First-principles data

We ran r2SCAN meta-GGA on the F interstitial (Fᵢ) in tungsten semicarbide (P3̄1m, #162) (most stable position, F coordination: 8 C + 6 W) and found that its shortest F-C interatomic distance is 2.40 Å, its shortest F-W interatomic distance is 2.43 Å and its separation of the fluorine atom from the closest ideal F-neighboring tungsten lattice site is 2.11 Å.